Calculated properties

gamma-InSe, at 6 GPa / r2SCAN+D3(BJ) / change in cell volume -12.95 %
As3 Bi1 Se4 Zr4 (No. 8) / OFR2 (remark: doubtful: it includes the strain energy of another functional's geometry) / energy relative to the composition-weighted average of ZrAsSe and ZrBiSe in their Immm forms 7.398 meV per atom
Se1 Ta1 Te3 Zr1 (No. 156), +1% biaxial strain in the (0001) plane / HISS+SOC / calculated band gap Eg 0.00 eV
Mo1 Ta2 W4 (No. 166), +0.8% uniaxial strain along [0001] / HSE06 / density of states within about 0.2 eV of the Fermi energy 0.283 states/eV per atom / strain energy 0.957 meV per atom / tension-positive uniaxial stress 2.118 GPa